{"compound": "amorphous HfO2 with 6.7 OH/nm²", "system": "reaction O-[C3H9Si]* + Hf(NO3)4 → O-Hf(NO3)3* + [C3H9Si]NO3 at a full inhibitor layer of (dimethylamino)trimethylsilane (bound by SiMe3(NMe2) + H* → SiC3H9* + C2H7N; 2.5 per nm²), less one molecule per cell,, 1.19 nm² cell, gas at 10 Pa", "method": "transition-state theory on ωB97M-V//r2SCAN+rVV10", "remark": "not checked against measurements; one patch of a glass that a learned potential made; with estimated vibrations", "log10 of the rate constant from the adsorbed state in s⁻¹ at 250 °C": -7.4}